LaYInGa in F$\bar{4}$3m / r2SCAN meta-GGA / volume: 27 Å³ per atom